{"compound": "(100) HfPt8 surface", "space_group": "I4/mmm, no. 139", "system": "4.2 Å film", "method": "HSE", "calculated VBM–CBM gap [eV]": 0.00}
{"compound": "BaSr2Pd", "space_group": "Cmcm", "system": "(001) surface, 5.2 Å film", "method": "HSE12s", "calculated VBM–CBM gap [eV]": 0.00}
{"compound": "(110) Fe2Pt3Ni surface", "space_group": "P4/mmm, no. 123", "system": "7.6 Å film", "method": "HSE", "calculated VBM–CBM gap [eV]": 0.00}
{"compound": "(10-10) Nb2W4Mo3 surface", "space_group": "P-3m1, no. 164", "system": "7.8 Å film", "method": "r²SCAN", "calculated VBM–CBM gap [eV]": 0.00}
{"compound": "(110) VRuGa surface", "space_group": "I4mm, no. 107", "system": "10.6 Å film", "method": "SG4", "calculated VBM–CBM gap [eV]": 0.00}
{"compound": "(11-20) TaNbInC surface", "space_group": "P-6m2, no. 187", "system": "4.7 Å film", "method": "r²SCAN", "calculated VBM–CBM gap [eV]": 0.00}
{"compound": "Ti2Mn2Co2SnGe", "space_group": "P-4m2, no. 115", "method": "HSE", "calculated VBM–CBM gap [eV]": 1.06}
{"compound": "(11-20) Ta2TiSiC4 surface", "space_group": "P3m1, no. 156", "system": "8.2 Å film", "method": "r2SCAN+SOC", "calculated VBM–CBM gap [eV]": 0.00}
{"compound": "(11-20) Mg4Pd3Au surface", "space_group": "R-3m, no. 166", "system": "4.5 Å film", "method": "r²SCAN", "calculated VBM–CBM gap [eV]": 0.00}
{"compound": "Ni2ZrGe2", "space_group": "P4/nmm", "system": "(100) surface, 5.7 Å film", "method": "r²SCAN", "calculated VBM–CBM gap [eV]": 0.00}
{"compound": "(110) Cs2KIrF6 surface", "space_group": "Fm-3m, no. 225", "system": "9.6 Å film", "method": "HSE", "calculated VBM–CBM gap [eV]": 3.45}
{"compound": "(101) Sc2BiO2 surface", "space_group": "I4/mmm, no. 139", "system": "10.5 Å film", "method": "HSE12", "calculated VBM–CBM gap [eV]": 0.00}
{"compound": "LaPtPdIn", "system": "(10-10) film, about 8 Å thick", "method": "rMS-RPBEl", "calculated VBM–CBM gap [eV]": 0.00}
{"compound": "(010) WPt3Ni surface", "space_group": "C2/c, no. 15", "system": "13.7 Å film", "method": "GGA-PBEsol", "calculated VBM–CBM gap [eV]": 0.00}
{"compound": "KBa2BiO5", "space_group": "Immm", "method": "HSE", "calculated VBM–CBM gap [eV]": 3.08}
{"compound": "Rb2AsOF5", "space_group": "I4mm, no. 107", "method": "revTPSS", "calculated VBM–CBM gap [eV]": 3.97}